compound; space group; method; result
V3AsO(1 1 0); Cmcm; DFT (r2SCAN); surface energy σ 1.20 J m⁻²
Zn2Mn; I41/amd; DFT (r2SCAN); mean E_vac for a set of vacancies 0.89 eV